We ran binary-encounter-Bethe (BEB) theory on Hartree-Fock orbitals with an ωB97M-V threshold on gaseous MoO2Cl (name: chlorodioxomolybdenum) (remark: not checked against measurements; Hartree-Fock's electronic state may differ from DFT's) and found that its total ionization cross section at an incident electron energy of 70 eV is 8.97 Å², its total ionization cross section at an incident electron energy of 100 eV is 9.06 Å², its total ionization cross section at an incident electron energy of 200 eV is 7.61 Å², its total ionization cross section at an incident electron energy of 500 eV is 4.68 Å² and its total ionization cross section at an incident electron energy of 1000 eV is 2.89 Å².

We ran r2SCAN+rVV10 on wz-AlN:Mg,Ta with 25% Mg and 12.5% Ta as percentages of all cation sites (relaxed lattice parameters and positions (zero stress), one Al30Mg12Ta6N48 SQS, no configurational averaging) and found that its ε⊥^S (static, E ⊥ c) is 8.86 and its clamped static relative permittivity along the c axis is 11.20.

When a single Mo adatom on Ru(0001), with a quarter layer of O in hcp hollows (2×2) (without surface reaction) is calculated with r2SCAN+rVV10 (remark: this method missed its lab check; rests on an intact structure that is metastable against reacting with the surface; the slab's magnetism may be an artefact), the adatom binding energy Eb, free-atom reference (positive = bound) is 3.70 eV.

When atomic Ir adsorbed on Ir(111) precovered with 7.8 CO per nm² (1.03 nm² cell) is calculated with r2SCAN+rVV10//rev-vdW-DF2 (remark: the same calculation in rev-vdW-DF2 missed its lab check on clean surfaces), the E_form relative to bulk Ir is 2.16 eV and the coverage-induced change in adsorption energy from the clean surface (positive if weaker) is 0.23 eV.

We ran PBEsol on HSE06 geometries on a Si dangling bond (backed by three Si) (charge +1; 1.0 Å into the Si from the Si/SiO2 interface at the channel's upper face; nearest its centre are Si at 0.0 Å, Si at 2.3 Å and Si at 2.3 Å) in a stack of Al-doped HfO2/SiO2 on Si(001) (remark: atoms' shifts narrowly missed their lab check; one small model of the interface) and found that its initial-state O 1s core-electron binding energy shift (ΔCEBE) induced by the defect on one atom lying 4.1 Å from its centre, the lower in value of 2 classes at that radius is 0.09 eV, its defect-induced initial-state O 1s binding-energy shift for one atom 4.1 Å from the defect center (higher-valued of 2 site types at that distance) is 0.32 eV and its defect-induced initial-state ΔEB(O 1s) for one atom at a distance of 4.2 Å from the defect center is 0.30 eV.

When the gas-phase reaction Si(NHiPr)(OMe)3 → Si(OMe)3 + NHiPr is calculated with ωB97M(2)//PBE0-D3(BJ) (remark: not checked against measurements), the DH_298 (bond dissociation enthalpy) is 464.7 kJ/mol.

We ran HSE06 hybrid DFT on an extra F atom at the dangling bond of a C atom bound to three Si atoms near the interface of SiO2 on the (0001) and (000-1) faces of 4H-SiC (C-face (000-1) 4H-SiC under study at interface 2 with SiO2, defect depth 0.9 Å in the 4H-SiC) (remark: one site in one model; the site was built around H, so may be tight; a lower structure may be missing; not checked against measurements) and found that its binding energy (positive if bound) relative to interstitial F 7.3 Å into the 4H-SiC (Fermi level at the VBM of 4H-SiC) is 3.35 eV, its binding energy (positive if bound) relative to interstitial F 7.3 Å into the 4H-SiC (Fermi level at mid-gap of 4H-SiC) is 3.98 eV and its binding energy (positive if bound) relative to interstitial F 7.3 Å into the 4H-SiC (Fermi level at the CBM of 4H-SiC) is 1.14 eV.

When Mo(CO)6 adsorbed on O-terminated TiN(111) with 1 ML O on the sites of the next N layer and H on 1/3 of the O atoms (A = 0.93 nm², P = 10 Pa) is calculated with transition-state theory on rev-vdW-DF2//r2SCAN+rVV10 (remark: not checked against measurements), the log10 of the equilibrium site occupancy (fraction of sites) by the intact molecule at 250 °C, neglecting reactions is -9.4.

We ran r2SCAN meta-GGA on the extrinsic stacking fault on (111) in GaSb (gallium antimonide) (space group F-43m, no. 216) (repeat distance 57 Å) (remark: not checked against measurements) and found that its calculated reference band gap, defect-free bulk is 0.420 eV.

We ran r2SCAN with HSE06 band edges on tantalum at an interstitial site in α-aluminum oxide (under the most favourable growth conditions for the dopant, Δμ_Ta = 0 eV relative to the elemental phase) (remark: a lower state may be missing; an unsure finite-size correction; not checked against measurements) and found that its E_form at the VBM (q = +3) is -3.93 eV.

When a nitrogen vacancy defect in wurtzite aluminum nitride (space group P63mc, no. 186) (total magnetic moment 1 μB for q = 0 and 0 μB for q = -1) is calculated with r2SCAN meta-GGA (remark: the spin is unsure; a lower electronic state was found; such energies were too low in their lab check), the vertical defect-to-conduction-band transition energy, initial charge -1 is 1.45 eV and the vertical photoluminescence energy for hole capture at charge -1 is 3.46 eV.

When the Σ29 (520)[001] symmetric tilt grain boundary in diamond-cubic Ge is calculated with r2SCAN meta-GGA (remark: not checked against measurements; may depend on the cell's size), the excess energy of the grain boundary per unit area is 0.449 J m-2 and the GB excess volume per unit area is 0.12 angstrom.

When the reaction TaF2* + H* → TaF* + HF* on Al-terminated Al3Ta(110) is calculated with rev-vdW-DF2 (remark: the saddle is only one stage's, and another may be higher; DFT didn't follow the whole path), the dTS(Ta-F), breaking bond is 2.17 angstrom, the F-H separation at the saddle point for the nascent bond is 1.19 angstrom, the ν_imag of the transition state (magnitude, slab frozen) is 1049 1/cm, the q_Bader(ads) at the TS is -0.77 e and the zero-point energy correction to the forward activation energy is -0.09 eV.

When the reaction of adsorbed TiI4 with adsorbed AlH2 to give adsorbed AlH2I and adsorbed TiI3 on Al-terminated γ-TiAl(110) is calculated with harmonic transition-state theory on RPBE//rev-vdW-DF2 (remark: may include the slab's own magnetism; an adsorbed state has a lower form, perhaps behind a barrier; the path may rise further; only an estimate, as no saddle converged), the 200 °C forward rate constant per site at unit coverages, log10(k/s⁻¹) is 11.5, the 300 °C forward rate constant per site at unit coverages, log10(k/s⁻¹) is 11.6 and the 400 °C forward rate constant per site at unit coverages, log10(k/s⁻¹) is 11.7.

We ran LAK on Cl occupying one N lattice site in an orthorhombic-phase Hf0.5Zr0.5O2 stack with TiN(111) top and bottom electrodes and excess O at an areal density of 5.6 nm⁻² (6-fold Ti-coordinated site in the electrode, 0.9 Å from interface 1, 6.3×10¹³ cm⁻²) (remark: one site in one model) and found that its qB(Cl), the net Bader charge is -0.92 e.

When Hf0.5Zr0.5O2:Ga (Pca2₁, 6.25% cation-site substitution, 1.56% of O sites vacant for charge balance) (biaxially strained (+1%) (111) film, single Hf15Zr15Ga2O63 SQS, coherent polarization reversal, O-crossing path through Pbcm (cation planes traversed)) is calculated with DFT-LDA (remark: not checked against measurements), the energy barrier to polarisation reversal, ΔEb is 146.7 meV per formula unit, the energy of the polarization-reversed state with respect to the starting state, for a fixed dopant arrangement is 9.4 meV per formula unit and the spontaneous polarisation along c, taken as half the switched charge is 71.2 μC/cm².

We ran rev-vdW-DF2 on the conversion of adsorbed MoO2Br2 and adsorbed aluminum into adsorbed MoO2Br and adsorbed AlBr on Mo(111) (remark: this method missed its lab check) and found that its ETS − EIS, with the reactants adsorbed separately as the initial state is 0.78 eV.

We ran PW6B95-D3(BJ)//ωB97X-D3(BJ) (ωB97X-V for some structures) on the homogeneous gas reaction in which MoF6 and TiCl4 swap ligands to yield MoClF5 and TiCl3F (remark: not checked against measurements) and found that its singlet TS enthalpy at 298 K with respect to the isolated reactants (step 1 of 2) is 33.9 kJ/mol.

We ran r2SCAN+rVV10 on the reaction Ni* + PEt3(g) → Ni(PEt3)* at the added Ni atom (originally bonded to 4 Cl) on NiCl2(10-14) with a single extra NiCl2 formula unit (lateral cell area of 1.44 nm²) (remark: not checked against measurements; another spin state is close in energy) and found that its energy of reaction for ligand uptake is -2.59 eV.

We ran ωB97M-V/SMD//B3LYP-D4 on Si-Sn bond oxidation in an aqueous medium with HO2⁻ as the oxidant (SiGeSn represented by a SiH2(OH)-SnH3 cluster) (3 extra explicit H2O, [etchant] = 1 M, multistep oxidation pathway) (remark: this method missed its lab check) and found that its ΔG of the product complex vs. separated reactants (25 °C) is -459.5 kJ/mol.

We ran r2SCAN+rVV10//rev-vdW-DF2 on the Cu(111) surface reaction H* + Zn(C2H5)* → C2H6* + Zn* (remark: the same calculation in rev-vdW-DF2 missed its lab check) and found that its ETS − EIS, with the reactants adsorbed separately as the initial state is 1.54 eV.

When the band of the Si-H stretch of SiH bonded to Ru and three Si (one mode per cell) at the reacting site after the step Si-H* + RuCp2 → Si-Ru(C5H5)* + CpH on Si(100)-(2×1), with one H on each dimer atom (1.2 nm² cell) is calculated with DFT (PBEsol) (remark: not checked against measurements; the product may have lower forms; rough, from few k-points), the infrared intensity per cell, sum of the two in-plane polarizations is 240 km/mol.

We ran ωB97M-V//ωB97X-D3(BJ) on gaseous GeMe3(OH) (name: hydroxytrimethylgermane) and found that its C 2p AO contribution to the ionized MO (vertical ionization) is 46 %, its O 2p AO contribution to the ionized MO (vertical ionization) is 37 %, its Ge 4p AO contribution to the ionized MO (vertical ionization) is 6 %, its H 1s AO contribution to the ionized MO (vertical ionization) is 4 % and its root-mean-square radius of the orbital emptied on vertical ionisation is 1.9 angstrom.

When a neutral Pb atom on Si's site in hydrogen-terminated Si(001)-2×1 surface with an in-plane strain of −3.0% (periodic cell with a 2.22 nm² cross section) is calculated with HSE06-D3(BJ)//r2SCAN+rVV10 (remark: its k-points omit Γ, so the gap may be too wide), the calculated gap of the thin slab with its surface states (with Pb in the third atomic layer (between the dimer rows)) is 1.52 eV, the highest occupied level of the slab (with Pb in the third atomic layer (between the dimer rows), relative to vacuum) is -5.08 eV, the lowest unoccupied level of the slab (with Pb in the third atomic layer (between the dimer rows), relative to vacuum) is -3.56 eV, the calculated gap of the thin slab with its surface states (with Pb in the third atomic layer (under a dimer row)) is 1.52 eV, the highest occupied level of the slab (with Pb in the third atomic layer (under a dimer row), relative to vacuum) is -5.11 eV and the lowest unoccupied level of the slab (with Pb in the third atomic layer (under a dimer row), relative to vacuum) is -3.59 eV.